LAK on r2SCAN geometries gives an O atom (neighbours Ga at 1.87 Å (which has 4 O), Ga at 1.91 Å (4 O), Ga at 1.93 Å (5 O); 2.3 Å from the defect) at an O vacancy (charge +2; the missing O was bonded to 3 Ga; nearest metals Ga at 2.0 Å, Ga at 2.1 Å, Ga at 2.7 Å, Ga at 3.0 Å and Ga at 3.0 Å) in Ga₂O₃ in the amorphous state (remark: such values missed their lab check; a learned potential made the glass) a quadrupole coupling C_Q of ¹⁷O of 6.19 MHz and a field-gradient asymmetry η of 0.21.
PBE0-D3(BJ)//ωB97X-D3(BJ) predicts that the ligand redistribution TaBr₅(g) + AlCl₃(g) → TaBr₄Cl(g) + AlBrCl₂(g) (remark: not checked against measurements) has a reaction enthalpy at 298 K of -1.5 kJ/mol.
PBE0-D3(BJ)//ωB97X-D3(BJ) gives dissociative electron capture by gaseous MnOCl to give MnO⁻ and atomic chlorine (remark: not checked against measurements) a thermochemical threshold energy at 0 K of 2.55 eV.
r2SCAN+rVV10 predicts that the reaction NH3(g) → NH2* + H* (dissociative adsorption; NH2 goes to the Si atom and H to the Ge atom) at the two atoms of one dimer (bare Si and bare Ge) on otherwise hydrogen-terminated Si(001) 2x1 surface (2.36 nm² supercell) has a length of the new N-Si bond in the product of 1.72 Å and a length of the new H-Ge bond in the product of 1.54 Å.
RPBE//r2SCAN+rVV10 gives the reaction O-H* + Ru(EtCp)2 → O-Ru(EtCp)* + EtCpH (first ligand exchange) on (0001)-oriented α-Al₂O₃ with a hydroxylated surface, 15.3 bridge-bonded OH per nm² (1.37 nm² supercell) (remark: r2SCAN+rVV10 missed its lab check on barriers; includes a rearrangement after desorption) an overall barrier (largest rise from any state to a later one, desorption included) of 4.35 eV.
B2GP-PLYP-D3(BJ)//ωB97X-D3(BJ) predicts that NH₂Cl → NHCl + H (gas phase) (remark: not checked against measurements) has a bond dissociation energy at 0 K of 3.80 eV.
r2SCAN on r2SCAN+rVV10 geometries predicts that a surface Ir atom (bonded to 9 Ir, and to F of the adsorbate; level with the adsorbate-free surface's top heavy atom; one of 3 alike) beside the adsorbed product of the step MoF6 → MoF5* + F* on clean Ir(111) surface (adsorbed at an areal density of 0.98/nm²) (remark: the product may have lower forms) has a Bader charge of Ir (ground state) of 0.20 e, a Bader charge of Ir (with the core hole, counting its charge) of 0.03 e and a range of the initial-state Ir 4f7/2 shifts over the like atoms (highest less lowest) of 0.29 eV.
B3LYP-D4/C-PCM with no outer waters gives RuF₄(OH)₂²⁻ (aq) (octahedral triplet, two unpaired electrons) a highest harmonic wavenumber of 3745 cm-1.